Calculated properties

1. ScGaS3 (scandium gallium sulfide) (Cc, No. 9): DFT-r2SCAN incompressibility 29 GPa
2. BaSiP2O8 (C2/m, No. 12): DFT-r2SCAN incompressibility 90 GPa
3. Cd3Li2SiTe6 (P1, No. 1): DFT-r2SCAN incompressibility 27 GPa
4. WOF6 (Cm, No. 8): r2SCAN+U+rVV10 incompressibility 11 GPa
5. TaSiP (P4/nmm, No. 129): DFT-r2SCAN incompressibility 185 GPa
6. ordered Mg2.25Zn0.75N2 (P4/mmm, No. 123): DFT-r2SCAN incompressibility 90 GPa
7. RhSi2 (Fm-3m): DFT-PBEsol incompressibility 176 GPa
8. Nb6V3O11 (niobium vanadium oxide) (P1, No. 1): r2SCAN+U incompressibility 169 GPa